At the ωB97M-V//ωB97X-D3(BJ) level, gaseous Ti(GeH3)(NMe2)3 (name: tris(dimethylamido)(germyl)titanium) shows a ΔE_relax (cation, neutral geometry → cation geometry) of -0.73 eV and an anion energy change on optimisation from the neutral molecule's geometry of -0.86 eV. At the ωB97M-V//ωB97X-D3(BJ) level, gaseous Co(CF3)(CO)4 (name: tetracarbonyl(trifluoromethyl)cobalt) shows a ΔE_relax (cation, neutral geometry → cation geometry) of -0.88 eV and an anion energy change on optimisation from the neutral molecule's geometry of -0.70 eV. At the ωB97M-V//ωB97X-D3(BJ) level, gaseous AsMe2(NEt2) (name: (diethylamino)dimethylarsine) shows a ΔE_relax (cation, neutral geometry → cation geometry) of -0.68 eV. According to ωB97M-V//ωB97X-D3(BJ), gaseous ScEt3 (name: triethylscandium) has a ΔE_relax (cation, neutral geometry → cation geometry) of -0.75 eV.